First-principles data

gallium(III) phosphide (GaP), thin film exposing the (11-20) face, about 8 Å thick, with Sb for the outermost P / PBE+D3 / ionization potential: 4.82 eV
Mn4CoNiCu2Sb4 in I-42m / MS2 / density of states N(E) averaged over approximately EF ± 0.4 eV: 0.268 states/eV per atom / spin polarization near EF: 54.27 % / maximum spin magnetic moment on a single atom: 3.937 μ_B
GeSi4C5 in R3m / GGA-PBE / computed max. energy gap near EF: 1.742 eV / computed energy gap between occupied and unoccupied states: 1.742 eV
Zn2SSe in P3m1 / revTPSS (remark: doubtful: it includes the strain energy of another functional's geometry) / formation energy: -0.67 eV per atom
Ga2AlAs3 in Imm2, (100) surface, 8.1 Å film / GGA-PBEsol / average nearest-neighbor distance ⟨dNN⟩: 2.446 Å / distance between the top and bottom atomic planes of the slab: 6.566 Å / shortest nearest-neighbor distance: 2.430 Å
TiWAl6 in P4/mmm / GGA-PBEsol / density of states N(E) averaged over approximately EF ± 0.4 eV: 0.351 states/eV per atom
Cd2HgSe2S in P3m1 / GGA-PBEsol (remark: doubtful: the k-mesh, or the interpolation on it, may be too coarse) / transverse wave speed cT in a polycrystalline solid: 1.509 km/s / Debye temperature derived from elastic moduli: 168.6 K
MoSi2C3 in P3m1, neutral Cu interstitial, 24-atom cell / GGA-PBE / maximum host-atom displacement Δr_max: 0.124 Å
SrCa3Hg2Sn2 in P-4m2 / HSE06@PBE / computed Eg: 0.30 eV
NaMnSb in P4/nmm / PW91 / computed max. energy gap near EF: 0.367 eV / computed energy gap between occupied and unoccupied states: 0.367 eV
Mg2CdZnO4 in R3m, Al(Zn) defect, 1 in 4 / GGA-PBE / a-axis lattice constant: 3.089 Å / cell parameter along the c axis: 31.12 Å / average bond length at the dopant site (6 nearest neighbors): 1.999 Å / atomic volume change ΔΩ/Ω0: -0.179 %
titanium monocarbide (TiC) in P63/mmc, (0001) surface plane, 12.9 Å film / GGA-PBE (remark: doubtful) / density of states N(E) averaged over approximately EF ± 0.2 eV: 0.109 states/eV per atom